Calculated properties

HfNb2RuN4 in P3m1 was studied in DFT (LDA), where its formation energy per atom equals -1.04 eV atom⁻¹.
Mg2CdO3 in Immm was studied in MN12-SX, where its theoretical minimum direct energy gap equals 4.483 eV.
Cd5SeTe4 in I-4, tetragonal was studied in DFT-PBEsol (remark: doubtful), where its ε_s equals 12.0.
W5Mo3 in Pm, monoclinic was studied in DFT (LDA) (remark: doubtful: it includes the strain energy of another functional's geometry), where its formation energy per atom equals 0.12 eV atom⁻¹.
Within DFT-r2SCAN, NaIn2GaBr4 in P2/m, monoclinic is found to have a mean Br-site bond distance (CN = 6) of 3.193 angstrom.
Within PET-OMAD-S (machine-learned potential), WNb3C4 in P-6m2, hexagonal is found to have an average volume per atom of 11.0 Å^3/atom.
Within DFT-HSE06, PbCd3SSe3 in Pmm2, orthorhombic is found to have a theoretical minimum direct energy gap of 2.198 eV.
BaSr2CaSe3S in Pm, monoclinic was studied in DFT-r2SCAN, where its average high-frequency dielectric constant equals 4.729 and its direction-averaged n(0) equals 2.175.